Simulation summary

With DFT (PBEsol), we obtain for Na3H2At [I4/mmm, no. 139] (under biaxial strain of -2% in the (001) plane) (remark: without LO-TO splitting) a maximum zone-center phonon frequency (no LO-TO splitting) of 758 1/cm. Calculations on CdZn4SSe4 [R3m, no. 160] with DFT (PBEsol) (remark: doubtful) yield a one-third of the trace of the high-frequency dielectric tensor of 7.376, an average lattice thermal conductivity at 300 K of 5.871 W m⁻¹ K⁻¹, a 300 K lattice thermal conductivity (LTC) transverse to the c axis of 6.647 W m⁻¹ K⁻¹, an isotopically pure lattice thermal conductivity κ_pure at 300 K, averaged over x, y and z of 6.029 W m⁻¹ K⁻¹ and an isotropically averaged refractive index n(λ → ∞) of 2.716. With r2SCAN meta-GGA, we obtain for CaPd2AgZn2 [P-3m1, no. 164] a lowest Γ-point phonon frequency excluding acoustic modes (imaginary reported as negative) of 67.93 1/cm. Calculations on 10H-SiC [P3m1, no. 156] (under biaxial strain of +0.5% in the (10-10) plane) with GFN1-xTB (tight binding) yield a calculated band gap of 2.3 eV. In the lab, unstrained SiC (phase not stated) shows a band gap of 3.05 eV (one of several polytypes).